First-principles data

Formula; Symmetry; System; Functional; Result
Sc2InGaN4; Cmmm, #65; +3.6% biaxial strain parallel to (100); r2SCAN; "strain energy 38.32 meV/atom; mean in-plane stress σ∥ (positive = tensile) 14.51 GPa"
InGa3Te2S2; P3m1; -; HSE06+D3(BJ); enthalpy of formation -0.49 eV/atom
CaMnSn; P4/nmm, #129; in the CaRhSn lattice; PBEsol; "average DOS within approximately ±0.2 eV of the Fermi level 0.817 states/eV per atom; spin polarization P close to the Fermi level -17.66 %; maximum site-projected spin moment 3.392 μ_B"
GaSc2Au; Fm-3m, #225; -; r2SCAN; enthalpy of formation -0.77 eV/atom
ScSbO4; C2/m, #12; -; PBEsol; conduction-band effective mass 0.78 m₀
NaLi3B2F10; C2/m, #12; -; PBEsol; lowest optical phonon frequency at Γ (imaginary shown as negative) -72.45 cm^-1
NbGa; Cmcm, #63; -; LDA; enthalpy of formation -0.40 eV/atom
Ir7Rh; Fm-3m, #225; -; HSE06; average DOS within approximately ±0.2 eV of the Fermi level 0.790 states/eV per atom